Simulation summary

## clean Co(0001) surface, surface Co atom (bonded to 9 Co, and to 2 C and Ru of the adsorbate; 0.1 Å above the adsorbate-free surface's top heavy atom) beside intact adsorbed (benzene)(1,3-cyclohexadiene)ruthenium, at a coverage of 1.19/nm²
r2SCAN ΔSCF on r2SCAN+rVV10 geometries results
remark: its lab check passed, but had no case like this; partly dissociated, with a bond stretched by over 18%; its calibration, in a metal, may not carry over; about the mean of a spin-split line
binding energy of the Co 2p3/2 photoemission line (zero at the Fermi level, calibrated using one measured line): 778.50 eV